First-principles data

With r2SCAN meta-GGA, we obtain for Ba3Ni2Ga9 [Immm] an abs. cross section per particle volume (small sphere in water, 400–700 nm) of 16 μm²/μm³ and an abs. cross section per particle volume (small sphere in water, 700–1350 nm) of 5.0 μm²/μm³.